Calculated properties

revPBE+D3(BJ) run on SrHgPBr (space group Pmm2) finished: CBM effective mass = 0.30 mₑ
TPSS run on GaAlAs2 (space group Cm), uniaxial strain ∥ [100]: +1.6% finished: CBM effective mass = 0.08 mₑ
r²SCAN+D4+SOC run on AgThCuS3 (space group Cmcm), on the lattice of KThCuS3 finished: CBM effective mass = 1.12 mₑ
r2SCAN run on gallium orthophosphate (GaPO4) (space group Pnma), in the unit cell of InPO4 finished: CBM effective mass = 0.41 mₑ
PBE+D3(BJ) run on TiCl4 (space group P2/c) (remark: doubtful) finished: CBM effective mass = 3.79 mₑ
rev-vdW-DF2 run on In4SiO8 (space group C2/m), under an applied pressure of 1.5 GPa finished: CBM effective mass = 0.22 mₑ
PBE run on LaScSi2O7 (space group C2) finished: CBM effective mass = 2.18 mₑ
r²SCAN+rVV10 run on SnSSe, 2D slab, -1.6% equibiaxial in-plane strain (remark: doubtful: the differences between the cells may be largely numerical noise or rounding) finished: CBM effective mass = 0.33 mₑ
rev-vdW-DF2 run on Ge4SSe2Te (space group Pm), uniaxial strain ∥ [010]: -2.25% finished: CBM effective mass = 0.26 mₑ
PBE+D3(BJ) run on SnSiSe4 (space group P2) (remark: doubtful) finished: CBM effective mass = 0.56 mₑ
PBEsol run on kyawthuite (bismuth antimonate), sheared by +2.4% between the [010] and [001] axes finished: CBM effective mass = 0.71 mₑ
PBEsol run on Pb2ZrHfO6 (space group P4/mmm) (remark: doubtful) finished: CBM effective mass = 0.26 mₑ
PBEsol run on PbCdSe2 (space group R-3m) (remark: doubtful: the gap is so narrow that the bands may be inverted) finished: CBM effective mass = 0.19 mₑ
r2SCAN run on Cd3ZnSe4 (space group P21), +1.5% uniaxial strain along [001], other dimensions held finished: CBM effective mass = 0.10 mₑ
PW91 run on LuScSi2S7 (space group C2), under an applied pressure of 8 GPa finished: CBM effective mass = 0.71 mₑ
PBE+D3(BJ) run on MnReS4 (space group P-1) (remark: doubtful) finished: CBM effective mass = 3.01 mₑ
r2SCAN run on GeHfO4 (space group P312) finished: CBM effective mass = 0.69 mₑ
PBE run on 10H-SiC (space group P3m1) finished: CBM effective mass = 0.49 mₑ; vs measured: SiC (α, wurtzite, P63mc): electron mass 0.6 m_e
LDA run on WMoTe4 (space group P-6m2) finished: CBM effective mass = 0.47 mₑ
PBEsol run on Mg2SnGeO6 (space group R3), uniaxial strain ∥ [1-100]: -1.6% finished: CBM effective mass = 0.31 mₑ
PBEsol run on Al8AsP3Sb4 (space group R3m) finished: CBM effective mass = 0.18 mₑ
PBE run on YSc2In3N6 (space group Cm) finished: CBM effective mass = 0.20 mₑ
PBEsol run on GeTaNbO6 (space group P4_2nm) (remark: doubtful) finished: CBM effective mass = 0.95 mₑ
PW91 run on Pb4SSe3 (space group Imma) (remark: doubtful: the gap is so narrow that the bands may be inverted) finished: CBM effective mass = 0.12 mₑ
PBE run on In2GeSiO7 (space group Cm) finished: CBM effective mass = 0.29 mₑ
PBEsol run on Al3P2As (space group P3m1) finished: CBM effective mass = 0.32 mₑ
PBEsol run on Ga3AlAsP2Sb (space group Aem2) (remark: doubtful) finished: CBM effective mass = 0.15 mₑ
PBE run on GaN, sheet finished: CBM effective mass = 0.24 mₑ
PBE+D3(BJ) run on Mo4SSe7 (space group P3m1) finished: CBM effective mass = 0.59 mₑ
GFN1-xTB (tight binding) run on tetragonal cuprous mercuric iodide, biaxially strained by +2.4% in the (100) plane finished: CBM effective mass = 0.25 mₑ
optB86b-vdW run on GeIn3SbS7 (space group P3m1) (remark: doubtful: the gap is so narrow that the bands may be inverted) finished: CBM effective mass = 0.47 mₑ
PBE run on Na3SrYSe4 (space group P-43m), in the unit cell of Na3CaYSe4 finished: CBM effective mass = 0.36 mₑ